First-principles data

## Sr3WO6 (tristrontium tungstate) (R-3)
hybrid DFT (HSE06) results
calculated band gap: 4.75 eV

## tetrarooseveltite (bismuth orthoarsenate)
hybrid DFT (HSE06) results
calculated least direct gap: 4.57 eV

## Zn24Mg7RaO32 (P1)
r2SCANh results
formation energy: -1.94 eV per atom

## Ni3Fe7 (P4/mmm), (105) face
DFT (r2SCAN) results
work function: 4.88 eV

## ZnSb4N6H18S7 (P-1)
DFT (r2SCAN) results
electronic permittivity by r2SCAN: 5.06

## MoHfC2 (R3m), interstitial zinc (Zn(i))
DFT (r2SCAN) results
binding energy of one added Zn atom: -5.44 eV
voltage for one added Zn atom: -2.72 V
volume that one added Zn atom takes up: 13.6 Å³
change of the cell's net moment with one Zn atom added: 0.00 μB

## LuRbO2 (R-3m)
DFT (r2SCAN) results
bulk modulus: 94 GPa

## SnAu2BaS4 (C222_1)
r2SCAN+rVV10 results
volume: 25.3 Å³ per atom

## Ta2KTe4 (C2/m), (20-1) face, slab: large
DFT (r2SCAN) results
adsorption energy of O by r2SCAN: -0.177 eV

## Pt17La27Ge (P1)
DFT (r2SCAN) results
formation energy: -1.03 eV per atom

## CaBe2Ge2-type Ni2CeAs2
DFT (r2SCAN) results
largest atomic moment: 0.87 μB
magnetisation: 0.00 T
size of the spin polarisation at Fermi level: 0.00 %
lead of parallel spins over the best other order: -5 meV per magnetic atom

## CdK3B5O10 (P2_1/c)
hybrid DFT (HSE06) results
calculated least direct gap: 5.73 eV
calculated band gap with spin-orbit coupling: 5.67 eV

## Y4SiC2 (Cmcm), (131) face
r2SCAN+rVV10 results
surface energy: 1.35 J/m²

## Zr2O (Pbcn), (121) face
DFT (r2SCAN) results
work function: 3.60 eV

## tetragonal strontium hafnium oxide (I4/mcm)
DD-r2SCANH with spin-orbit coupling results
calculated band gap: 6.74 eV
lab value: SrHfO3 (cubic perovskite, Pm-3m): band gap 6.1 eV

## Pb3La4 (I-43d)
r2SCAN+rVV10 results
mean energy of a set of vacancies: 2.43 eV

## TaSiAs (P4/nmm), (001) face
DFT (r2SCAN) results
adsorption energy of F by r2SCAN: -0.083 eV

## Zr2Ge (P-62m)
DFT (r2SCAN) results
shear modulus: 73 GPa
Young's modulus: 183 GPa

## Mo2BiAgO8 (C2/m)
DD-RSH-CAM results
calculated band gap by DD-RSH-CAM: 3.62 eV

## SnBe2SiAs4 (I-4), substitutional titanium on the tin site (TiSn)
r2SCAN, against HSE06's band edges results
defect's acceptor level, above the valence-band top: 0.91 eV
defect's deepest level, from the nearer band edge: 0.40 eV

## Er3O2F5 (Pnma), interstitial hydrogen (H(i))
r2SCAN+rVV10, against HSE06's band edges results
remark: 4f levels left out
defect's deepest level, from the nearer band edge: 3.48 eV
defect's donor level, below the conduction-band bottom: 3.48 eV
defect's acceptor level, above the valence-band top: 4.08 eV
formation energy of interstitial H⁺ at the valence-band top: -2.00 eV

## LiAg3Ir4(SO4)8 (C2/m)
hybrid DFT (HSE06) results
calculated band gap with spin-orbit coupling: 3.60 eV
density: 4.98 g/cm³
energy above competing phases: 7 meV/atom

## BiInLi2 (Fm-3m), (110) face
r2SCAN+rVV10 results
work function: 3.59 eV

## InZnAgTe3 (Cm)
r2SCAN+rVV10 results
density: 5.87 g/cm³
energy above competing phases: 14 meV/atom
cohesive energy: 2.86 eV/atom